Q: What does HSE06 give for a vacancy of As in zinc-blende GaAs (space group F-43m) (charge 0, spin 1/2, about Cs symmetry, nucleus: As with 4 Ga at 2.45 to 2.46 Å, 6.28 Å from the atom with the most spin, mean of 2 alike) (remark: this charge is never the stable one; rough, as it's sensitive to the k-mesh)?
A: The quadrupole coupling eQVzz/h of ⁷⁵As is 7.17 MHz and the field-gradient asymmetry η is 0.40.